Computed values

PBEsol predicts that LiCa$_{4}$Ag$_{3}$ [Pmm2] has a calculated band gap of 0.0 eV.
HSE06 predicts that Ga$_{2}$GeO$_{5}$ [Pnnm] has a complexity factor of the electrons in HSE06 of 1, an electron mass in HSE06, in the lightest direction of 0.31 mₑ, an electron mass in HSE06, in the heaviest direction of 0.34 mₑ, a least vertical distance from the electrons' band to the next, near its edge, in HSE06 of 2.75 eV, an assured complexity factor of the electrons in HSE06 of 1 and an assured density-of-states mass of the electrons in HSE06 of 0.32 mₑ.